First-principles data

crystal	case	theory	remark	system potential energy measured from that of the unperturbed target and the free projectile [eV]
bare Si(100), with buckled dimers (p(2×2))	one impact of a neutral 25 eV C atom, incident along the normal, aimed at a point 0.1 Å from the highest Si atom, on a line that passes 0.10 Å from Si at the top and 1.82 Å from Si 1.4 Å below the top, slab at 0 K, at the moment of the greatest force on the projectile	DFT (r2SCAN)	not checked against measurements; one trajectory, not a mean	17.11